La2 O4 Zn1 [Cmce] was studied in GGA-PBE, where its hole effective mass (harmonic mean over directions) equals 0.769 m_e. Within DFT-LDA, Cl2 Mn1 [P-3m1] (remark: not the ground state) is found to have a volume of 21 Å^3/atom. C6 Si5 Sn1 [Cm] was studied in PET-OMAD-S+D3(BJ) (machine-learned potential) (remark: without LO-TO splitting), where its top zone-centre optical mode equals 895 cm⁻¹. C2 In1 Nb1 [P6_3mc] was studied in HSE06@PBE, where its calculated minimum direct band gap equals 1.745 eV. InGaSe2 [P4/mmm] (+4.5% biaxial strain in the (001) plane, other dimensions held) was studied in PET-OMAD-S (machine-learned potential) (remark: without LO-TO splitting), where its top zone-centre optical mode equals 152 cm⁻¹. Co1 Ni1 Sn8 [C222] was studied in GGA-PBE (remark: without LO-TO splitting), where its top zone-centre optical mode equals 185 cm⁻¹. Within DFT-LDA, Hf2 Ir1 Nb1 O8 [Cmm2] (uniaxial strain ε = -1.2% along [100]) is found to have a longest Hf bond length in the first coordination shell of 2.116 angstrom and an avg. transverse strain ε_T of 0.199 %. Within GGA-PBE, Ga3 O6 Y1 [R3] (-1% (0001) biaxial strain) is found to have an electron effective mass m* of 0.29 m_e.